| crystal | symmetry | case | functional | calculated band gap [eV] |
|---|---|---|---|---|
| YSn₂N₃ | No. 164 | - | vdW-DF2 | 0.00 |
| Cs2Sr2AsSb | P4mm | - | PBEsol0 | 2.28 |
| NbCo₂Cu | No. 123 | lattice parameters set to NbRh₂Cu values | LDA (VWN) | 0.00 |
| NaHS | I4/m | +2.4% biaxial strain in the (001) plane | PBEsol+D3 | 2.86 |